DFT results

When InGaBN3 (Imm2) is calculated with PET-OMat-S (machine-learned potential), the G_VRH is 71.40 GPa, the aggregate Young's modulus Y (VRH) is 190.3 GPa, the Poisson's ratio from the Hill-averaged bulk and shear moduli is 0.333, the Vickers hardness predicted by an empirical model is 10.78 GPa, the speed of sound (longitudinal, polycrystalline) is 6.826 km/s and the transverse sound velocity vt of the polycrystalline aggregate is 3.416 km/s.
We ran SevenNet-0 (machine-learned potential) on trigonal Al3NP2 (P3m1, No. 156) and found that its G_VRH is 37.00 GPa, its aggregate Young's modulus Y (VRH) is 99.31 GPa, its C11 is 141.2 GPa, its C12 is 77.13 GPa, its C13 is 76.64 GPa and its C33 is 217.2 GPa.
We ran MACE-MPA-0 (machine-learned potential) on TaW2 (I4/mmm) and found that its G_VRH is 125.2 GPa, its aggregate Young's modulus Y (VRH) is 332.9 GPa, its C11 is 530.6 GPa, its C12 is 216.7 GPa, its C13 is 224.6 GPa and its C33 is 544.6 GPa.
We ran DFT (PBEsol) on tetragonal GaBP2 (P-4m2, No. 115) and found that its G_VRH is 81.05 GPa, its aggregate Young's modulus Y (VRH) is 197.8 GPa, its C11 is 234.8 GPa, its C12 is 37.88 GPa and its C13 is 73.11 GPa.
We ran MACE-MPA-0 (machine-learned potential) on rock-salt ScAs (Fm-3m, No. 225) and found that its G_VRH is 56.04 GPa, its aggregate Young's modulus Y (VRH) is 137.3 GPa, its C11 is 186.0 GPa, its C12 is 31.96 GPa, its C44 is 45.22 GPa and its Poisson's ratio from the Hill-averaged bulk and shear moduli is 0.225.
When B2 LuAu is calculated with PET-OMAD-S (machine-learned potential), the G_VRH is 34.33 GPa, the aggregate Young's modulus Y (VRH) is 92.06 GPa, the C11 is 138.5 GPa, the C12 is 75.14 GPa, the C44 is 36.23 GPa and the Poisson's ratio from the Hill-averaged bulk and shear moduli is 0.341.
We ran DFT (PBEsol) on tetragonal CaMgS2 (P4/mmm, No. 123) and found that its G_VRH is 45.61 GPa, its aggregate Young's modulus Y (VRH) is 111.8 GPa, its max. Γ phonon freq. (computed cell) is 321.4 1/cm, its mixing enthalpy with respect to Fm-3m CaS and Fm-3m MgS is 71.12 meV/atom, its Poisson's ratio from the Hill-averaged bulk and shear moduli is 0.226 and its speed of sound (longitudinal, polycrystalline) is 6.970 km/s.
When cubic Li2S (at 10 GPa) is calculated with DFT (PBEsol), the G_VRH is 41.65 GPa, the aggregate Young's modulus Y (VRH) is 106.1 GPa, the C11 is 126.1 GPa, the C12 is 53.93 GPa and the C44 is 45.86 GPa.
When cubic Ca3NTl (Pm-3m, No. 221) is calculated with PET-OMAD-S (machine-learned potential), the G_VRH is 30.02 GPa, the aggregate Young's modulus Y (VRH) is 75.49 GPa, the C11 is 84.88 GPa, the C12 is 35.41 GPa, the C44 is 34.16 GPa and the Poisson's ratio from the Hill-averaged bulk and shear moduli is 0.258.
We ran PET-OMAD-S (machine-learned potential) on cubic ZrHf3N4 (Pm-3m, No. 221) and found that its G_VRH is 154.4 GPa, its aggregate Young's modulus Y (VRH) is 387.4 GPa, its C11 is 575.9 GPa, its C12 is 106.7 GPa, its C44 is 116.0 GPa and its Poisson's ratio from the Hill-averaged bulk and shear moduli is 0.255.